Fe2Cr3O12 (P21/c), (10-1) surface; r2SCAN+U+rVV10; surface energy: 0.62 J/m2
Sr11P6O2 (011) surface (No. 72); r²SCAN; surface energy: 0.70 J/m2
Li2Ni2Ga3 (0001) surface (No. 166), ISPIN = 1; r²SCAN; surface energy: 0.29 J/m2
Ba2Cu3Ag14 (11-20) surface (No. 166); r²SCAN; surface energy: 0.87 J/m2
hP12-tungsten diboride (10-12) surface (No. 194); r²SCAN; surface energy: 2.44 J/m2
Sc2TaS6 (10-12) surface (No. 162); r2SCAN+D4; surface energy: 0.19 J/m2
TiTaAl2 (I4/mmm), (213) surface; r²SCAN; surface energy: 2.22 J/m2
WONH (0001) surface (No. 156); r2SCAN+rVV10 (remark: may be polar); surface energy: 0.87 J/m2
Mg4InGa7Te16 (P1), (11-1) surface; r²SCAN; surface energy: 0.38 J/m2
ZrGa2Si (041) surface (No. 63); r²SCAN; surface energy: 1.10 J/m2
Mg15GaSi15BAs32 (P1), (01-1) surface; r²SCAN (remark: may be polar); surface energy: 0.71 J/m2
ScNi3Cu2 (01-12) surface (No. 160), ISPIN = 1; r²SCAN; surface energy: 2.09 J/m2
CaF2 (Pnma), (010) surface; r2SCAN+rVV10; surface energy: 0.89 J/m2; vs experiment: CaF2 (Fm-3m): surface energy = 0.45 J/m² (experimental)
Cd2Sb4SiBr8 (0001) surface (No. 156); r2SCAN+rVV10; surface energy: 0.10 J/m2
Sm2TaC2N (P-3m1), (01-12) surface; r²SCAN; surface energy: 0.93 J/m2
BaYGe (201) surface (No. 62); r²SCAN; surface energy: 0.61 J/m2